Computed values

1. F4 Fe1 (space group No. 65), +0.75% uniaxial strain along [100]: DFT (LDA) (remark: not the ground state) computed band gap 0.00 eV
2. NaBTiO4 (space group I-4): DFT-PBEsol computed band gap 4.05 eV